Relaxed structures from a DFT study of interstitial Mg at the threading screw (c-type) dislocation in AlN (P63mc)

They can include metastable forms and reference structures, such as a clean host or a free molecule. Learned potentials proposed many of the starting structures, and made any amorphous part.

The host after the guest has left (336 Al and 336 N atoms), relaxed in r2SCAN:
672
Lattice="17.0646 -18.8737 2.4891 20.2065 18.8737 -2.4891 0 0 9.9566" pbc="T T T"
N 26.648 11.685 -1.421
N 17.387 11.673 -1.315
N 15.88 14.314 -1.298
N 20.465 11.698 -1.197
N 23.557 11.698 -1.234
N 18.927 14.408 -1.087
Al 14.231 9.902 -1.003
N 22.02 14.406 -1.044
Al 26.671 9.885 -0.882
Al 15.796 7.233 -0.809
Al 25.104 7.21 -0.754
Al 17.353 9.89 -0.75
Al 15.811 12.539 -0.801
N 20.474 17.111 -0.792
Al 23.559 9.896 -0.69
Al 25.124 12.581 -0.675
Al 18.893 7.2 -0.636
Al 21.998 7.203 -0.617
Al 20.452 9.896 -0.646
Al 18.905 12.591 -0.61
Al 22.013 12.589 -0.568
Al 17.335 4.514 -0.543
Al 20.436 4.511 -0.455
Al 23.547 4.515 -0.514
Al 17.357 15.279 -0.497
Al 20.465 15.282 -0.382
Al 18.882 1.818 -0.217
Al 21.981 1.823 -0.208
N 31.56 1.88 -0.151
N 4.928 4.514 -0.105
Al 23.519 -0.873 0.14
Al 1.839 0.885 0.091
Al 4.918 0.885 0.093
Al 36.044 0.877 0.139
N 7.988 4.625 0.103
Al 14.112 -0.919 0.205
Al 33.01 0.871 0.22
N 9.341 2.085 0.184
N 32.878 4.517 0.194
Al 26.608 -0.926 0.304
Al 7.952 0.93 0.256
N 9.602 7.217 0.414
Al 15.767 -3.577 0.5
Al 25.079 -3.594 0.542
Al 6.465 3.602 0.486
N 11.072 -4.503 0.601
N 11.162 4.516 0.598
N 29.802 4.487 0.629
N 11.159 9.9 0.561
N 29.798 -4.465 0.707
Al 11.066 1.505 0.684
Al 12.667 -3.528 0.827
Al 7.985 6.358 0.817
N 12.711 7.215 0.774
Al 26.602 -6.338 0.913
Al 29.723 -1.677 0.902
N 28.843 1.657 0.86
Al 31.395 3.493 0.874
Al 9.454 3.782 0.891
N 28.202 7.17 0.853
N 14.261 9.908 0.898
Al 28.056 -3.771 0.962
N 12.871 1.971 1.046
N 26.64 9.868 1.017
N 7.986 -4.485 1.055
N 26.681 4.421 1.103
N 14.277 4.563 1.109
N 15.815 7.22 1.091
N 25.1 7.165 1.144
N 17.364 9.906 1.149
N 15.814 12.605 1.095
Al 11.136 -6.286 1.176
N 31.579 -1.98 1.168
N 9.574 -1.733 1.224
Al 11.12 6.316 1.18
Al 29.806 6.267 1.243
N 23.549 9.89 1.21
N 25.098 12.593 1.227
Al 9.578 -8.988 1.308
Al 29.747 -6.274 1.299
N 4.911 -4.474 1.348
N 18.898 7.191 1.264
N 21.996 7.185 1.285
Al 12.675 9.009 1.336
N 20.453 9.899 1.255
N 18.91 12.613 1.29
N 22.005 12.603 1.331
N 17.337 4.483 1.356
N 20.433 4.483 1.447
N 23.549 4.469 1.389
Al 28.229 8.966 1.449
N 17.355 15.321 1.398
Al 8.022 -6.299 1.548
Al 9.572 -3.615 1.51
N 6.442 -1.773 1.53
Al 28.334 3.519 1.454
Al 14.227 11.699 1.499
N 20.459 15.308 1.516
N 34.442 -1.744 1.635
N 15.756 1.755 1.592
N 25.039 1.754 1.602
Al 12.7 3.69 1.569
Al 26.689 6.262 1.616
Al 14.234 6.354 1.589
Al 15.787 9.017 1.638
Al 31.394 -3.688 1.687
N 3.366 -1.767 1.672
N 18.857 1.778 1.683
N 21.94 1.787 1.692
Al 25.114 8.972 1.711
Al 26.658 11.645 1.66
Al 17.329 6.307 1.826
Al 18.893 8.998 1.812
Al 22.002 8.993 1.838
Al 17.343 11.698 1.768
Al 23.561 11.682 1.843
Al 15.772 14.392 1.786
Al 6.477 -3.608 1.917
Al 15.763 3.614 1.927
Al 20.439 6.303 1.922
Al 23.556 6.294 1.86
Al 20.449 11.694 1.88
N 17.294 -0.925 2.003
N 20.413 -0.916 2.001
N 1.817 0.928 1.993
N 4.917 0.933 1.999
N 35.972 0.933 2.037
Al 25.122 3.601 1.965
Al 18.888 14.394 1.991
Al 22.008 14.382 2.033
Al 3.368 -3.598 2.079
N 14.088 -0.973 2.126
N 23.52 -0.923 2.054
N 7.957 0.944 2.121
Al 18.87 3.611 2.088
Al 21.981 3.617 2.103
N 26.571 -0.991 2.198
Al 7.891 -0.884 2.228
Al 10.673 -0.711 2.213
Al 14.124 0.951 2.199
N 32.773 0.954 2.151
N 18.89 -14.367 2.33
N 18.868 -3.607 2.273
N 21.982 -3.608 2.301
Al 32.803 -0.951 2.266
Al 4.905 -0.908 2.34
Al 29.122 0.583 2.331
Al 17.296 0.915 2.349
Al 20.449 17.075 2.284
N 15.78 -14.359 2.414
N 15.75 -3.615 2.396
Al 1.814 -0.906 2.381
Al 35.975 -0.908 2.384
Al 20.391 0.917 2.388
Al 23.431 0.916 2.386
N 10.981 1.005 2.447
N 6.482 3.627 2.392
N 17.329 -11.68 2.512
N 20.436 -11.672 2.489
N 18.879 -8.984 2.525
N 17.32 -6.296 2.498
N 20.43 -6.29 2.452
N 25.091 -3.648 2.451
Al 26.181 0.703 2.522
N 23.529 -11.639 2.613
N 15.773 -8.998 2.631
N 21.984 -8.974 2.564
N 23.541 -6.306 2.555
N 29.599 -1.09 2.596
N 14.217 -11.67 2.685
N 25.101 -8.992 2.75
N 14.211 -6.338 2.692
N 12.638 -3.681 2.733
Al 15.733 -1.766 2.736
Al 18.856 -1.778 2.68
Al 21.956 -1.783 2.71
Al 3.367 1.786 2.677
N 8.03 6.335 2.717
N 26.643 -6.333 2.814
N 28.17 -3.739 2.823
Al 6.446 1.791 2.779
Al 34.386 1.761 2.779
N 31.273 3.593 2.81
N 9.557 3.705 2.75
Al 17.345 -15.29 2.871
Al 20.438 -15.291 2.857
N 12.649 -8.991 2.879
Al 20.422 -4.476 2.93
Al 25.022 -1.846 2.852
Al 14.26 -15.292 3.025
Al 18.888 -12.592 3.034
N 11.097 -11.677 2.976
Al 17.324 -4.477 2.976
Al 23.519 -4.496 3.027
Al 4.916 4.491 2.971
Al 15.791 -12.59 3.129
Al 21.979 -12.581 3.086
Al 17.34 -9.894 3.146
Al 20.431 -9.883 3.115
Al 18.882 -7.181 3.079
Al 21.973 -7.177 3.114
N 11.087 -6.306 3.077
Al 9.497 1.86 3.051
N 11.161 6.289 3.08
N 29.732 6.266 3.147
Al 23.517 -9.866 3.236
N 9.539 -8.997 3.207
Al 15.793 -7.204 3.196
N 29.785 -6.275 3.196
Al 14.242 -4.539 3.18
Al 28.115 -1.928 3.196
Al 7.982 4.532 3.235
Al 32.884 4.495 3.234
N 12.712 8.984 3.236
Al 14.238 -9.889 3.321
Al 25.069 -7.199 3.302
Al 26.601 -4.54 3.334
Al 12.724 -1.96 3.323
N 28.195 8.973 3.35
Al 12.69 -12.587 3.363
N 7.962 -6.333 3.448
N 9.428 -3.725 3.381
Al 31.256 1.87 3.441
N 28.06 3.595 3.364
N 14.265 11.687 3.396
Al 26.637 -9.867 3.49
Al 12.683 -7.204 3.475
N 12.667 3.53 3.466
N 14.248 6.282 3.484
N 26.617 6.296 3.514
Al 9.569 7.206 3.485
N 15.808 8.988 3.536
Al 11.131 -9.899 3.611
Al 28.192 -7.18 3.608
N 31.321 -3.537 3.573
N 25.087 8.983 3.61
Al 11.128 9.904 3.643
N 26.641 11.663 3.561
Al 11.103 -4.518 3.666
Al 11.075 4.509 3.696
Al 29.717 4.469 3.701
N 17.344 6.278 3.724
N 18.905 8.985 3.71
N 21.997 8.989 3.738
N 17.368 11.692 3.663
N 23.555 11.697 3.744
N 15.827 14.394 3.668
Al 9.57 -7.215 3.831
Al 29.717 -4.491 3.804
N 6.436 -3.576 3.827
N 10.966 -1.37 3.807
N 15.779 3.569 3.818
N 20.439 6.282 3.82
N 23.53 6.28 3.759
N 20.459 11.699 3.781
N 29.52 1.255 3.926
N 25.049 3.566 3.869
Al 12.664 7.204 3.864
Al 28.219 7.186 3.927
N 18.913 14.411 3.892
N 22.018 14.407 3.934
N 3.348 -3.571 3.979
N 18.874 3.581 3.986
N 21.967 3.58 4.001
Al 14.227 9.9 3.977
N 7.912 -0.866 4.075
N 14.113 0.868 4.113
Al 26.666 9.869 4.099
Al 7.972 -4.598 4.171
Al 9.291 -2.058 4.208
N 4.89 -0.874 4.239
N 32.807 -0.832 4.17
N 17.292 0.881 4.242
Al 14.192 4.497 4.162
Al 26.614 4.55 4.189
Al 15.773 7.204 4.168
Al 25.096 7.206 4.221
Al 17.339 9.895 4.224
Al 15.789 12.592 4.159
N 20.477 17.111 4.183
N 1.803 -0.875 4.279
N 35.962 -0.868 4.277
N 26.456 0.841 4.273
N 20.397 0.885 4.284
N 23.469 0.883 4.279
Al 12.441 1.768 4.268
Al 27.913 1.99 4.342
Al 18.88 7.199 4.34
Al 20.446 9.896 4.331
Al 23.557 9.895 4.287
Al 25.123 12.58 4.302
Al 4.907 -4.503 4.426
Al 17.303 4.504 4.432
Al 21.99 7.202 4.361
Al 18.897 12.593 4.367
Al 22.01 12.589 4.409
Al 31.206 -1.785 4.463
Al 20.418 4.51 4.523
Al 23.525 4.514 4.463
Al 17.341 15.291 4.475
N 15.799 -1.823 4.632
N 18.882 -1.808 4.579
N 21.984 -1.807 4.609
N 3.393 1.815 4.577
Al 15.692 1.809 4.611
Al 20.462 15.282 4.592
Al 6.439 -1.808 4.668
N 25.087 -1.827 4.742
Al 34.365 -1.788 4.687
N 6.53 1.814 4.68
N 34.428 1.833 4.676
N 17.325 -15.257 4.771
N 20.438 -15.257 4.758
N 20.439 -4.495 4.831
Al 3.354 -1.805 4.757
Al 18.837 1.816 4.756
Al 21.933 1.821 4.786
Al 24.978 1.846 4.766
N 14.203 -15.262 4.922
N 18.885 -12.574 4.934
N 17.33 -4.506 4.876
N 23.557 -4.503 4.929
N 9.713 1.863 4.909
N 4.949 4.506 4.874
N 15.768 -12.577 5.029
N 21.994 -12.564 4.987
N 17.333 -9.895 5.045
N 20.44 -9.879 5.016
N 18.886 -7.192 4.98
N 21.996 -7.183 5.015
N 28.201 -1.898 5
N 23.548 -9.868 5.136
N 15.79 -7.23 5.095
N 14.267 -4.618 5.076
Al 17.336 -0.879 5.076
Al 20.424 -0.88 5.081
Al 23.526 -0.882 5.14
Al 1.83 0.889 5.067
Al 4.946 0.884 5.082
Al 35.996 0.892 5.095
N 8.065 4.524 5.125
N 32.878 4.578 5.128
Al 17.326 -17.087 5.18
N 14.212 -9.888 5.22
N 25.112 -7.197 5.2
N 26.677 -4.522 5.224
N 12.911 -2.078 5.157
Al 14.3 -0.924 5.233
Al 8.14 0.927 5.184
N 12.648 -12.568 5.257
Al 26.691 -0.98 5.302
Al 32.94 0.907 5.284
N 31.413 1.97 5.332
Al 18.884 -14.392 5.409
N 26.673 -9.878 5.389
N 12.651 -7.213 5.377
Al 18.884 -3.577 5.353
Al 21.987 -3.579 5.379
N 9.615 7.209 5.383
Al 15.777 -14.399 5.495
N 11.093 -9.904 5.512
N 28.24 -7.192 5.506
Al 20.435 -6.275 5.532
Al 15.789 -3.595 5.463
Al 6.487 3.586 5.48
N 11.161 9.904 5.543
Al 17.338 -11.697 5.591
Al 20.433 -11.683 5.567
Al 18.887 -8.984 5.602
Al 21.98 -8.972 5.646
Al 17.34 -6.287 5.573
Al 23.539 -6.279 5.64
N 11.091 -4.51 5.565
Al 25.094 -3.591 5.559
N 11.181 4.512 5.59
N 29.674 4.521 5.595
Al 23.519 -11.662 5.702
Al 15.797 -9.008 5.711
N 9.541 -7.21 5.732
N 29.803 -4.492 5.69
Al 11.184 -1.499 5.658
Al 14.233 -11.691 5.755
Al 25.086 -8.979 5.831
Al 14.269 -6.353 5.785
Al 9.586 3.536 5.812
Al 8.025 6.304 5.788
N 12.706 7.204 5.76
N 28.174 7.211 5.828
Al 26.646 -6.287 5.893
Al 12.798 -3.776 5.862
Al 28.217 -3.511 5.918
Al 31.371 3.758 5.878
N 14.262 9.898 5.876
Al 12.68 -9.005 5.957
N 9.379 -1.965 6.02
Al 29.732 1.201 5.967
N 14.263 4.495 6.045
N 26.643 9.901 5.999
Al 11.122 -11.703 6.059
Al 11.132 -6.31 6.141
N 7.972 -4.556 6.075
N 26.582 4.548 6.091
N 15.807 7.199 6.063
N 25.069 7.213 6.119
N 17.366 9.889 6.122
N 15.841 12.57 6.059
N 12.678 1.741 6.211
N 27.973 1.922 6.171
Al 11.117 6.296 6.169
Al 29.77 6.314 6.222
N 18.896 7.187 6.24
N 20.453 9.899 6.232
N 23.544 9.907 6.187
N 25.109 12.607 6.202
Al 9.576 -9.004 6.282
Al 29.745 -6.26 6.284
N 4.909 -4.472 6.325
N 31.353 -1.722 6.313
N 17.335 4.485 6.334
N 21.986 7.194 6.261
Al 12.677 9.002 6.313
N 18.921 12.603 6.268
N 22.012 12.605 6.309
N 20.43 4.483 6.424
N 23.52 4.49 6.362
Al 28.226 8.998 6.432
N 17.394 15.306 6.384
Al 8.015 -6.346 6.55
Al 9.548 -3.685 6.538
N 15.805 1.783 6.515
Al 12.678 3.624 6.498
Al 14.227 6.31 6.542
Al 14.24 11.69 6.465
N 20.483 15.303 6.492
Al 31.309 -3.536 6.61
N 6.489 -1.747 6.564
N 34.439 -1.747 6.582
N 25.024 1.789 6.632
Al 28.174 3.707 6.556
Al 26.647 6.341 6.609
Al 15.785 9.001 6.61
Al 26.68 11.687 6.639
N 3.38 -1.765 6.657
N 18.875 1.779 6.656
N 21.964 1.78 6.684
Al 25.108 9.007 6.693
Al 17.358 11.673 6.741
Al 17.329 6.306 6.803
Al 23.544 6.311 6.838
Al 18.896 8.992 6.788
Al 22.002 9 6.816
Al 23.569 11.694 6.821
Al 15.838 14.324 6.755
Al 6.482 -3.605 6.896
Al 15.768 3.618 6.904
Al 20.438 6.303 6.898
Al 20.459 11.691 6.858
N 17.338 -0.925 6.982
N 20.439 -0.918 6.981
N 23.557 -0.917 7.036
N 1.846 0.928 6.966
N 4.961 0.934 6.976
N 36.024 0.94 6.994
Al 25.086 3.639 6.955
Al 18.92 14.38 6.968
Al 22.028 14.382 7.011
N 17.339 -17.054 7.076
Al 3.371 -3.597 7.06
N 14.297 -0.937 7.098
N 8.165 0.98 7.104
N 32.99 0.958 7.141
Al 18.874 3.611 7.063
Al 21.98 3.614 7.083
Al 8.12 -0.945 7.172
N 26.737 -0.938 7.197
Al 32.858 -0.903 7.222
Al 11.569 0.718 7.19
Al 14.352 0.891 7.208
Al 26.606 0.927 7.207
N 18.891 -14.371 7.309
N 18.885 -3.608 7.253
N 22 -3.606 7.279
Al 4.942 -0.907 7.321
Al 35.983 -0.903 7.347
Al 17.336 0.917 7.323
Al 20.499 17.068 7.261
N 15.769 -14.365 7.396
N 20.44 -6.292 7.432
N 15.774 -3.619 7.369
N 11.27 -1 7.422
Al 1.827 -0.906 7.356
Al 20.418 0.916 7.366
Al 23.507 0.919 7.38
N 6.504 3.623 7.376
N 17.331 -11.682 7.49
N 20.445 -11.677 7.468
N 18.885 -8.987 7.503
N 21.996 -8.979 7.545
N 17.329 -6.3 7.474
N 23.557 -6.29 7.538
N 25.123 -3.601 7.452
N 23.555 -11.666 7.598
N 15.778 -8.994 7.61
Al 3.396 1.786 7.65
N 14.22 -11.656 7.654
N 25.114 -8.982 7.728
N 14.226 -6.327 7.685
N 12.696 -3.699 7.72
Al 18.885 -1.779 7.662
Al 21.992 -1.778 7.685
Al 6.518 1.772 7.713
N 9.615 3.688 7.718
N 31.363 3.81 7.734
N 8.044 6.346 7.679
Al 20.446 -15.291 7.834
N 26.68 -6.294 7.782
N 28.294 -3.57 7.825
Al 15.806 -1.783 7.758
Al 25.134 -1.761 7.797
Al 34.516 1.787 7.783
Al 17.339 -15.29 7.85
N 12.649 -8.986 7.856
Al 20.438 -4.476 7.908
N 29.8 1.307 7.858
Al 31.551 1.979 7.907
Al 14.23 -15.278 7.996
Al 18.892 -12.593 8.012
N 11.085 -11.672 7.961
N 11.092 -6.282 8.042
Al 17.339 -4.483 7.951
Al 23.547 -4.472 8.007
Al 12.756 -1.853 8.025
Al 4.929 4.484 7.953
Al 15.789 -12.587 8.103
Al 21.99 -12.589 8.067
Al 17.344 -9.894 8.125
Al 20.439 -9.885 8.094
Al 18.89 -7.183 8.057
Al 21.988 -7.175 8.092
N 11.165 6.311 8.071
N 29.749 6.329 8.119
Al 23.535 -9.876 8.212
N 9.539 -8.975 8.184
Al 15.803 -7.201 8.182
N 29.79 -6.272 8.19
Al 14.272 -4.524 8.207
Al 26.676 -4.47 8.244
Al 8.011 4.546 8.164
N 12.714 8.997 8.212
Al 12.704 -12.546 8.347
Al 14.243 -9.878 8.298
Al 25.095 -7.177 8.268
Al 28.383 -1.782 8.342
Al 9.525 1.966 8.306
Al 32.953 4.562 8.254
N 28.196 8.991 8.332
Al 12.686 -7.194 8.447
N 8.002 -6.274 8.445
N 9.583 -3.524 8.436
N 12.821 3.73 8.368
N 28.17 3.739 8.432
N 14.288 6.337 8.443
N 14.271 11.688 8.366
Al 26.642 -9.874 8.466
N 31.432 -3.642 8.497
N 26.623 6.319 8.507
Al 9.571 7.21 8.468
N 15.82 9.005 8.511
Al 11.128 -9.883 8.59
Al 28.197 -7.172 8.59
N 25.09 8.994 8.592
Al 11.127 9.901 8.62
Al 11.176 -4.501 8.664
Al 11.147 4.524 8.655
Al 29.843 4.553 8.695
N 17.357 6.286 8.706
N 23.536 6.286 8.738
N 18.915 8.981 8.689
N 22.001 8.99 8.717
Al 9.588 -7.192 8.822
Al 29.79 -4.479 8.757
N 6.469 -3.562 8.787
N 11.283 1.371 8.788
N 15.812 3.582 8.814
N 25.078 3.602 8.845
N 20.448 6.282 8.799
Al 12.68 7.219 8.83
Al 28.264 1.972 8.937
Al 28.23 7.202 8.911
N 3.372 -3.571 8.959
N 18.897 3.581 8.963
N 21.987 3.586 8.982
Al 8.056 -4.487 9.129
N 30 -1.055 9.123
N 8.135 -0.863 9.086
N 33.033 -0.835 9.113
N 14.337 0.87 9.056
N 26.698 0.972 9.124
Al 9.805 -1.761 9.237
N 4.954 -0.873 9.214
N 36.037 -0.869 9.248
N 17.354 0.882 9.222
Al 12.956 2.061 9.19
Al 14.274 4.603 9.162
Al 26.652 4.556 9.182
Al 31.596 -1.946 9.282
N 1.845 -0.876 9.255
N 20.435 0.887 9.263
N 23.539 0.896 9.272
Al 4.941 -4.491 9.401
Al 30.21 0.692 9.535
N 3.381 1.817 9.549
Al 6.553 -1.801 9.582
N 18.861 -1.804 9.563
N 21.977 -1.802 9.585
N 6.457 1.83 9.609
Al 25.129 1.832 9.636
N 17.342 -15.254 9.75
N 20.452 -15.257 9.733
Al 3.401 -1.805 9.726
N 15.724 -1.806 9.659
N 25.074 -1.799 9.691
Al 34.484 -1.806 9.688
Al 15.803 1.815 9.653
N 34.516 1.833 9.678
N 20.428 -4.491 9.809
N 14.231 -15.239 9.899
N 18.89 -12.57 9.911
N 17.308 -4.494 9.853
N 23.539 -4.499 9.905
N 12.546 -1.858 9.881
N 15.779 -12.56 10.003
N 21.999 -12.57 9.966
N 17.331 -9.88 10.024
N 20.438 -9.878 9.994
N 18.877 -7.185 9.959
N 21.988 -7.183 9.99
N 23.542 -9.874 10.108
N 15.769 -7.192 10.079
N 26.604 -4.611 10.134
N 14.19 -4.514 10.097
Al 17.303 -0.875 10.064
Al 20.416 -0.878 10.056
Al 17.365 -17.087 10.155
N 12.686 -12.515 10.245
N 14.219 -9.862 10.197
N 25.09 -7.22 10.167
N 27.993 -2.078 10.182
N 12.641 -7.192 10.345
Al 18.871 -3.574 10.329
Al 18.898 -14.388 10.386
N 26.671 -9.875 10.368
Al 21.976 -3.575 10.355
Al 15.803 -14.38 10.47
Al 20.437 -11.683 10.545
N 11.099 -9.872 10.487
N 28.23 -7.188 10.493
Al 20.429 -6.272 10.508
Al 17.345 -11.685 10.568
Al 18.886 -8.978 10.581
Al 21.978 -8.972 10.62
Al 17.332 -6.274 10.555
Al 23.529 -6.282 10.609
Al 14.261 -11.657 10.743
Al 23.524 -11.666 10.67
Al 15.795 -8.98 10.69
N 9.545 -7.192 10.719
Al 25.074 -8.992 10.806
Al 14.232 -6.292 10.756
Al 12.685 -8.98 10.934
Al 11.144 -11.664 11.033
N 17.361 -17.054 12.055
